Computed values

## a Ga dangling bond (backed by two As and one O) near the interface of Al2O3 on cation-terminated In0.5Ga0.5As(001), 0.5 Å into the In0.5Ga0.5As from interface 1, the upper cation-terminated (001) face of In0.5Ga0.5As against Al2O3, total charge 0, reaction: Ga-H + H2O → Ga-OH + H2
RPBE results
remark: one path at one site in one model; the products have a lower arrangement; not checked against measurements
ΔE of the final state (reference: passivated site alone at q = 0 and free H2O): 0.20 eV